| compound | space group | system | method | theoretical band gap [eV] | experiment |
|---|---|---|---|---|---|
| orthorhombic Ni$_2$Ge$_3$Si | Aem2 | at p = 4.5 GPa | PBEsol | 0.0 | - |
| KInBr3 | R3 | - | WC | 1.1 | - |
| rhombohedral HfSe$_2$ (hafnium diselenide) | R-3m | - | PBEsol0 | 1.7 | HfSe2 (CdI2 type, P-3m1): band gap 1.13 eV (indirect, optical absorption) |
| monoclinic Hg$_3$AsCl$_2$Br | Pm | - | PBEsol | 0.3 | - |
| monoclinic NaHgS | C2/m | using the NaHgSe cell parameters | DSH | 3.0 | - |
| tetragonal Cd$_2$GeO$_4$ (cadmium orthogermanate) | I-42d | - | HSE06 | 2.7 | Cd2GeO4 (amorphous): optical gap 3.4 eV |
| monoclinic Fe$_7$Ni$_3$ | C2/m | - | PBEsol+DMFT | 0.0 | - |
| Mg3BN3 | P4/mmm | - | HSE06 | 1.3 | - |